Simulation summary

Crystal	Space group	Functional	Result
GeSSc$_{4}$Se$_{2}$	No. 10	DFT (r2SCAN)	reflectance (450 nm) 31 %; reflectance (550 nm) 37 %; reflectance (633 nm) 33 %; reflectance (650 nm) 32 %
CrGa$_{2}$MnPd$_{4}$	No. 123	DFT (r2SCAN)	plasma frequency 4.23 eV; rms Fermi velocity 5.43 ×10⁵ m/s; resistivity times mean free path 16.7 ×10⁻¹⁶ Ω m²; lowest plasma frequency 4.06 eV; highest plasma frequency 4.55 eV; resistivity times mean free path along best axis 16.3 ×10⁻¹⁶ Ω m²
YIn2Sn	P4/mmm	DFT (r2SCAN)	permittivity at 633 nm (ε1) -13; permittivity at 633 nm (ε2) 27
olivine GeNaO$_{4}$Y	-	DFT (r2SCAN)	elastic constant (C44) 44.6 GPa; elastic constant (C55) 52.1 GPa; elastic constant (C66) 49.8 GPa
GaRu$_{5}$Si$_{2}$Zr$_{2}$	No. 127	DFT (r2SCAN)	permittivity at 633 nm (ε1) 12; permittivity at 633 nm (ε2) 24
CuLa$_{2}$PtSi$_{4}$	No. 38	DFT (r2SCAN)	electrons per atom (filled shells, La 5d) 2.3; band centre from the Fermi level (filled shells, La 5d) -2.80 eV; electrons per atom (filled shells, La 4f) 0.2; band centre from the Fermi level (filled shells, La 4f) -1.95 eV; electrons per atom (filled shells, Pt 5d) 8.9; band centre from the Fermi level (filled shells, Pt 5d) -4.63 eV
γ-Rh$_{2}$Zn$_{11}$	-	DFT (r2SCAN)	unscreened plasma energy of free electrons 4.55 eV; lowest plasmon 13.79 eV; sunlight absorbed by an opaque piece 42 %; daylight through a 10 nm film 17 %; mean interband ε2 from 800 to 2500 nm 20
Li3UO4	I4/mmm	r2SCAN+U	electron mass (in the ab plane) 1.8 m_e